Calculations on a (001) slab of tetragonal titanium manganese antimonide TiMnSb (P4/nmm) (12.1 Å thin film) with PBEsol+DMFT yield a largest lasting magnetic moment of any d shell in the paramagnetic regime of 0.287 Bohr magnetons, a max. instantaneous d moment of 1.971 Bohr magnetons and a quasiparticle mass enhancement of 1.334.

With r²SCAN+D3(BJ), we obtain for tetragonal Bi2OS2 (P4/nmm) a V/N of 21.7 Å³ per atom.

Calculations on a (110) slab of orthorhombic cesium uranium gold selenide CsUAuSe3 (Cmcm) (8.0 Å thin film) with GGA-PBEsol yield a WF of 3.89 eV.

With v2-sregTM, we obtain for rhombohedral calcium zinc ruthenium oxide Ca3Zn5Ru2O12 (R32) a largest single-site spin moment (m_max) of 1.417 Bohr magnetons.

With PBEsol+DMFT, we obtain for tetragonal ZrNbGa intermetallic (P4/nmm) a largest lasting magnetic moment of any d shell in the paramagnetic regime of 0.094 Bohr magnetons, a max. instantaneous d moment of 1.737 Bohr magnetons and a quasiparticle mass enhancement of 1.056.

Calculations on a (100) slab of tetragonal calcium palladium platinum germanide CaPdPtGe2 (I-4m2) (4.3 Å thin film) with optB88-vdW yield an electronic density of states near the Fermi level (within about 0.2 eV) of 0.670 states/eV per atom.

Calculations on a (11-20) slab of rhombohedral copper lead fluoride CuPbF6 (R-3) (10.8 Å thin film) with MS-PBEl yield a net magnetic moment μ of 0.12 Bohr magnetons per atom.

Calculations on substitutional Al on the Si site (Al_Si) in orthorhombic CoCs2SiO4 (Cmc21) (1 out of 4) with r²SCAN yield a cell spin magnetic moment of 13 Bohr magnetons and a largest single-site spin moment (m_max) of 2.657 Bohr magnetons.